[DFT (PBE)] VW₂NbS₈ (No. 156), neutral S on the W site (S_W) (site 2 of 2), 36-atom cell, μi = μi(pure element) (remark: doubtful: it includes the strain energy of another functional's geometry): defect formation energy = 5.73 eV
[DFT (r2SCAN)] TiNbAl₆ (No. 65), neutral Nb on the Ti site (Nb_Ti), 48-atom cell, μi = μi(pure element): defect formation energy = -0.19 eV
[DFT (r2SCAN)] Al₄As₃P (No. 215), neutral missing P atom (V_P), 32-atom cell, μi = μi(pure element): defect formation energy = 5.02 eV
[DFT (PBEsol)] CoRuAl2 (Fm-3m), neutral Al-on-Co antisite, 32-atom cell, from the pure elements: defect formation energy = 0.69 eV
[DFT (r2SCAN)] ZnCdC2O6 (R-3), neutral C vacancy, 40-atom cell, from the pure elements (remark: doubtful): defect formation energy = 10.03 eV
[DFT (PBEsol)] NiCu₂Zn (No. 123), neutral Cu on the Zn site (Cu_Zn), -1.6% biaxial (001) strain, 32-atom supercell, elemental reference states: defect formation energy = 0.52 eV
[DFT (PBEsol)] VNbO₄ (No. 113), neutral missing Nb atom (Va_Nb), 24-atom cell, μi = μi(pure element): defect formation energy = 4.94 eV
[MACE-MPA-0 (machine-learned potential)] Ge₃Si (No. 156), neutral Si on the Ge site (Si_Ge) (site 3 of 6), supercell of 32 atoms, under silicon-rich conditions: defect formation energy = 0.02 eV
[DFT (PBEsol)] MgZn (No. 194), neutral missing Zn atom (V_Zn), supercell of 36 atoms, under zinc-rich conditions: defect formation energy = 0.44 eV
[SevenNet-l3i5 (machine-learned potential)] Ta₂VC₃ (No. 164), neutral missing vanadium atom (Va_V), 24-atom cell, μi = μi(pure element): defect formation energy = 4.72 eV
[DFT (PBEsol)] Nb₂CN (No. 164), neutral C on the N site (C_N), +2% biaxial (0001) strain, 36-atom supercell, elemental reference states: defect formation energy = 1.64 eV
[DFT (PBEsol)] SiGe (Cm), neutral Si interstitial, 36-atom cell, Ge-rich: defect formation energy = 3.24 eV
[PET-OMAD-S (machine-learned potential)] TiCuAl₂ (No. 123), neutral missing Ti atom (V_Ti), 32-atom cell, μi = μi(pure element): defect formation energy = 2.08 eV
[PW91] Ba2Pd7Hg3O14 (C2/m), neutral B interstitial, 26-atom cell, from the pure elements (remark: doubtful: it includes the strain energy of another functional's geometry): defect formation energy = -1.78 eV
[MACE-MPA-0 (machine-learned potential)] GaSc₂N₃ (No. 156), neutral missing Sc atom (V_Sc) (site 3 of 4), 36-atom cell, μi = μi(pure element): defect formation energy = 7.50 eV
[DFT (PBE)] Y₂Pt₂SiTe (No. 160), neutral missing Y atom (V_Y) (10-fold site), 24-atom cell, μi = μi(pure element) (remark: doubtful: it includes the strain energy of another functional's geometry): defect formation energy = 2.83 eV
[DFT (PBEsol)] TaMoS₄ (No. 187), neutral Ta on the Mo site (Ta_Mo), 24-atom cell, μi = μi(pure element) (remark: doubtful: it includes the strain energy of another functional's geometry): defect formation energy = -0.53 eV
[DFT (PBE)] Pt₇Cu (No. 225), neutral missing Pt atom (V_Pt) (next to 2 Cu and 10 Pt), supercell of 32 atoms, under platinum-rich conditions: defect formation energy = 1.21 eV
[RPBE] AlP (No. 44), neutral P on the Al site (P_Al), Al-rich chemical potentials, 32 atoms per supercell, biaxial ε∥ = +0.8% in (110) (remark: doubtful: it includes the strain energy of another functional's geometry): defect formation energy = 4.32 eV
[r2SCAN+D3(BJ)] Mo₂SSe₃ (No. 156), neutral Se on the Mo site (Se_Mo) (next to 6 Se), 24-atom cell, μi = μi(pure element): defect formation energy = 5.71 eV
[DFT (PBEsol)] GeSiO₄ (No. 14), neutral missing O atom (V_O) (next to 1 Ge and 2 Si), 36-atom cell, μi = μi(pure element): defect formation energy = 5.37 eV
[SevenNet-0 (machine-learned potential)] CdZnO₂ (No. 8), neutral missing Zn atom (V_Zn) (site 3 of 3), 36-atom cell, μi = μi(pure element): defect formation energy = 4.71 eV
[PBE+D4] wurtzite MgO, neutral interstitial H (Hᵢ), supercell of 36 atoms, under oxygen-rich conditions (remark: doubtful: it includes the strain energy of another functional's geometry): defect formation energy = 2.92 eV
[DFT (PBEsol)] Ga₂PSb (No. 156), neutral missing Ga atom (V_Ga) (next to 3 P and 1 Sb), 36-atom cell, μi = μi(pure element): defect formation energy = 2.12 eV